Simulation summary

Within DFT (PBEsol), an isolated Ir atom on H–Si(110) with one H bonded to every outermost Si atom (including any reaction with the surface) (remark: the same calculation in r2SCAN+rVV10 missed its lab check; it reacts with the surface, and a lower structure may well be missing) is found to have an adsorption energy relative to the isolated gas-phase atom (positive = exothermic) of 6.65 eV.
a single Ir adatom on α-cristobalite SiO2(101) with 4.9 F per nm² (unreacted with the surface) was studied in DFT (PBEsol) (remark: the same calculation in r2SCAN+rVV10 missed its lab check; an atom lies within the surface; rests on an intact structure that is metastable against reacting with the surface), where its adsorption energy relative to the isolated gas-phase atom (positive = exothermic) equals 1.50 eV.